Calculated properties

At the RPBE on r2SCAN+rVV10 geometries level, a ferroelectric o-phase (Pca21) ZrO₂ (001) layer between two grounded Rh (111) contacts (8 cation planes thick, fcc Rh strained to fit the film, abrupt single-domain model, polarization counted from cubic fluorite) (remark: not checked against measurements) shows an out-of-plane electric field in the film (negative if it opposes the polarization) of 2.0 MV/cm. At the RPBE on r2SCAN+rVV10 geometries level, (0001)-oriented wurtzite Al₀.₆₇Sc₀.₃₃N between short-circuited titanium-terminated TiN(111) electrodes (8 cation planes thick, ordered alloy with zigzag chains of the rarer cation, at -2% biaxial strain, rock-salt TiN strained to fit the film, abrupt single-domain model) (remark: not checked against measurements; the electrode is strained by up to 7.5%) shows an out-of-plane electric field in the film (negative if it opposes the polarization) of 6.3 MV/cm. At the RPBE on r2SCAN+rVV10 geometries level, tetragonal (P4mm) KNbO₃(001) sandwiched between short-circuited Ag(001) electrodes (17 cation planes thick, ending in KO, fcc Ag strained to fit the film, abrupt single-domain model) (remark: not checked against measurements; sensitive to the k-mesh; carriers spilled into the film in r2SCAN+rVV10, so barriers and fields reflect a pinned band edge, not the interface) shows an out-of-plane electric field in the film (negative if it opposes the polarization) of -2.2 MV/cm. At the PBEsol on r2SCAN+rVV10 geometries level, a (001)-oriented ferroelectric KNbO₃ film (P4mm) sandwiched between short-circuited cobalt-terminated CoAl(001) electrodes (17 cation planes thick, ending in KO, CsCl-type CoAl strained to fit the film, abrupt single-domain model) (remark: not checked against measurements; sensitive to spin; carriers spilled into the film in r2SCAN+rVV10, so barriers and fields reflect a pinned band edge, not the interface) shows an out-of-plane electric field in the film (negative if it opposes the polarization) of -2.0 MV/cm.